Computed values

(010) monoclinic Mg1 O2 Zn1 surface (Cm, no. 8), film 6.5 angstroms in thickness by DFT-PBE (remark: doubtful: it includes the strain energy of another functional's geometry) -> surface energy σ 1.15 J/m^2
Pt2Pd3 (C2/m), (100) surface, 12.1 Å film by DFT-PBE -> surface energy σ 1.55 J/m^2
fluorite-type CoSi2 (Fm-3m), (111) surface, 12.3 Å film by DFT-PBE (remark: doubtful: it includes the strain energy of another functional's geometry) -> surface energy σ 1.57 J/m^2
HfCd (P4/nmm), (110) surface, 6.4 Å film by DFT-PBE (remark: doubtful: it includes the strain energy of another functional's geometry) -> surface energy σ 1.42 J/m^2